Formula & Symmetry & Case & Functional & Remark & Result \\
\hline
Si-I & - & substitutional Au neighboring interstitial Si (Au_Si–Si_i), overall spin moment 0 μB when the defect charge is +1, 1 μB when it is 0 & DD-r²SCAN & it has rearranged away from the named sites; one charge is never the lowest (negative U); such values missed their lab check & E_opt (vertical), electron photoionization to the conduction band from charge 0 0.39 eV; vertical photoluminescence energy for hole capture at charge 0 0.75 eV \\
tetragonal O3SrTi & - & Pt substitutional on Ti (Pt_Ti), overall spin moment 0 μB when the defect charge is 0, 1 μB when it is -1 & r2SCAN & one charge would lose its carrier to a band; depends on the cell's size; may include a distortion of the host itself; such energies were too low in their lab check & E_opt (vertical), electron photoionization to the conduction band from charge -1 0.84 eV; vertical photoluminescence energy for hole capture at charge -1 1.46 eV \\
anatase O2Ti & - & Sn substitutional on Ti (Sn_Ti), overall spin moment 1 μB when the defect charge is +1, 0 μB when it is 0 & HSE06 & the host also self-traps holes; such energies were too low in their lab check & Franck-Condon photoionization energy for hole release from charge +1 1.95 eV \\
GaInO4Zn & No. 10 & Hf substitutional on In neighboring interstitial O (Hf_In–O_i), cation-ordered structure, In site coordinated by 6 O, average distance 2.19 Å, total magnetic moment 1 μB for q = 0 and 0 μB for q = -1 & DD-r²SCAN & one charge is never the lowest (negative U); such values missed their lab check & E_opt (vertical), electron photoionization to the conduction band from charge -1 2.61 eV; vertical photoluminescence energy for hole capture at charge -1 1.47 eV \\
bixbyite O3Y2 & - & Fe substitutional on Y (Fe_Y), 6-fold O-coordinated Y site, mean distance 2.28 Å, total magnetic moment 4 μB for q = -1 and 3 μB for q = -2, metastable configuration for q = -1 & r2SCAN & such energies were too low in their lab check & E_opt (vertical), electron photoionization to the conduction band from charge -2 1.64 eV \\
β-N4Si3 & - & Si antisite on the N site neighboring H at an interstitial site (Si_N–H_i), 3-fold Si-coordinated N site, mean distance 1.74 Å, total magnetic moment 0 μB for q = 0 and 1 μB for q = -1 & HISS & one charge is never the lowest (negative U); such values missed their lab check & E_opt (vertical), electron photoionization to the conduction band from charge -1 2.71 eV; vertical photoluminescence energy for hole capture at charge -1 3.91 eV \\
sapphire (Al2O3) & - & Ga substitutional on Al neighboring H at an interstitial site (Ga_Al–H_i), M_tot = 1 μ_B at q = -2, M_tot = 0 μ_B at q = -3, metastable state at q = -3 & r2SCAN & the pair isn't bound at some charges; one charge would lose its carrier to a band; such energies were too low in their lab check & E_opt (vertical), electron photoionization to the conduction band from charge -3 1.30 eV; vertical photoluminescence energy for hole capture at charge -3 5.85 eV \\
bixbyite In2O3 & Ia-3 & Sn on In's site next to a vacancy of O, on the In site with 6 O neighbours at a mean 2.19 Å, net spin 1 μB at charge +2 and 0 μB at charge +1 & r2SCAN & one charge is never the lowest (negative U); the pair isn't bound at some charges; such energies were too low in their lab check & E_opt (vertical), electron photoionization to the conduction band from charge +1 1.08 eV \\
h-BN & No. 194 & Si substitutional on B (Si_B), overall spin moment 0 μB when the defect charge is +1, 1 μB when it is 0 & r2SCAN & such energies were too low in their lab check & E_opt (vertical), electron photoionization to the conduction band from charge 0 3.71 eV; vertical photoluminescence energy for hole capture at charge 0 1.08 eV \\
monoclinic HfO2 & - & In substitutional on Hf neighboring a Lu substitutional on Hf (In_Hf–Lu_Hf), M_tot = 1 μ_B at q = -1, M_tot = 0 μ_B at q = -2, metastable state at q = -2 & HSE06 & one charge is never the lowest (negative U); the pair isn't bound at some charges; the host also self-traps holes; such energies were too low in their lab check & Franck-Condon photoionization energy for hole release from charge -1 2.24 eV \\
4H-CSi & No. 186 & As substitutional on Si neighboring a P substitutional on C (As_Si–P_C), C on h and Si on k, m = 0 μB at charge +2, m = 1 μB at charge +1, q = +2 in a metastable configuration & r2SCAN & the same atoms are lower as another defect; one charge is never the lowest (negative U); the pair isn't bound at some charges; such energies were too low in their lab check & E_opt (vertical), electron photoionization to the conduction band from charge +1 1.26 eV; vertical photoluminescence energy for hole capture at charge +1 1.35 eV \\
cubic GaSb & - & Sb-site vacancy (V_Sb), overall spin moment 1 μB when the defect charge is 0, 0 μB when it is -1 & HISS & one charge is never the lowest (negative U); the same atoms are lower as another defect; such values missed their lab check & Franck-Condon photoionization energy for hole release from charge 0 1.07 eV \\
monoclinic O2Zr & No. 14 & Ba substitutional on Zr (Ba_Zr), overall spin moment 0 μB when the defect charge is 0, 1 μB when it is -1 & DD-r²SCAN & one charge is never the lowest (negative U); the host also self-traps holes; such values missed their lab check & Franck-Condon photoionization energy for hole release from charge 0 5.88 eV \\
2H-AlN & - & Cl substitutional on N (Cl_N), overall spin moment 0 μB when the defect charge is +2, 1 μB when it is +1 & DD-r²SCAN & such values missed their lab check & E_opt (vertical), electron photoionization to the conduction band from charge +1 2.95 eV; vertical photoluminescence energy for hole capture at charge +1 3.70 eV \\
beta-Ga2O3 & - & interstitial O (O_i), overall spin moment 1 μB when the defect charge is +1, 0 μB when it is 0 & HSE06 & the host also self-traps holes; such energies were too low in their lab check & Franck-Condon photoionization energy for hole release from charge +1 3.22 eV \\
rhombohedral AlLaO3 & - & H at an interstitial site (H_i), overall spin moment 1 μB when the defect charge is 0, 0 μB when it is -1 & r2SCAN & one charge is never the lowest (negative U); such energies were too low in their lab check & E_opt (vertical), electron photoionization to the conduction band from charge -1 3.16 eV; vertical photoluminescence energy for hole capture at charge -1 1.23 eV \\
wurtzite BeO & No. 186 & O-site vacancy (V_O), M_tot = 1 μ_B at q = -3, M_tot = 0 μ_B at q = -4, metastable state at q = -3 & r2SCAN & one charge is never the lowest (negative U); the same atoms are lower as another defect; an unsure charge correction; such energies were too low in their lab check & E_opt (vertical), electron photoionization to the conduction band from charge -4 2.46 eV; vertical photoluminescence energy for hole capture at charge -4 6.10 eV \\
HfO4Zr & No. 7 & N at an interstitial site (N_i), M_tot = 0 μ_B at q = +5, M_tot = 1 μ_B at q = +4, metastable state at q = +5 & DD-r²SCAN & a lower electronic state was found; one charge is never the lowest (negative U); an unsure charge correction; a lower structure may be missing; the host also self-traps holes; such values missed their lab check & Franck-Condon photoionization energy for hole release from charge +5 2.11 eV \\
wurtzite GaN & - & O substitutional on N neighboring H at an interstitial site (O_N–H_i), M_tot = 0 μ_B at q = +2, M_tot = 1 μ_B at q = +1, metastable state at q = +2 & r2SCAN & one charge is never the lowest (negative U); the pair isn't bound at some charges; such energies were too low in their lab check & E_opt (vertical), electron photoionization to the conduction band from charge +1 1.13 eV; vertical photoluminescence energy for hole capture at charge +1 1.23 eV \\
hexagonal La2O3 & P-3m1 & Co on La's site, net spin 5 μB at charge +3 and 6 μB at charge +2 & r2SCAN & the same atoms are lower as another defect; may be a broken-symmetry spin state; the spin is unsure; one charge would lose its carrier to a band; the host also self-traps holes; such energies were too low in their lab check & Franck-Condon photoionization energy for hole release from charge +3 0.64 eV \\
low quartz (O2Si) & - & Zr substitutional on Si neighboring a Zr substitutional on Si (Zr_Si–Zr_Si), M_tot = 0 μ_B at q = 0, M_tot = 1 μ_B at q = -1, metastable state at q = 0 & DD-r²SCAN & the same atoms are lower as another defect; the pair isn't bound at some charges; such values missed their lab check & E_opt (vertical), electron photoionization to the conduction band from charge -1 4.00 eV; vertical photoluminescence energy for hole capture at charge -1 6.58 eV \\
C & No. 227 & Be-vacancy complex (Be_C–V_C), overall spin moment 2 μB when the defect charge is -2, 1 μB when it is -3 & r2SCAN & an unsure charge correction; such energies were too low in their lab check & E_opt (vertical), electron photoionization to the conduction band from charge -3 0.13 eV; vertical photoluminescence energy for hole capture at charge -3 4.23 eV \\
CaF2 & No. 225 & F-site vacancy (V_F), overall spin moment 0 μB when the defect charge is +1, 1 μB when it is 0 & HISS & such values missed their lab check & E_opt (vertical), electron photoionization to the conduction band from charge 0 4.03 eV; vertical photoluminescence energy for hole capture at charge 0 6.57 eV; Franck-Condon photoionization energy for hole release from charge +1 10.58 eV \\
CuAu-I ordered As2GaIn & No. 115 & Cr substitutional on Ga (Cr_Ga), overall spin moment 3 μB when the defect charge is 0, 4 μB when it is -1 & DD-r²SCAN & such values missed their lab check & E_opt (vertical), electron photoionization to the conduction band from charge -1 0.27 eV; vertical photoluminescence energy for hole capture at charge -1 0.38 eV \\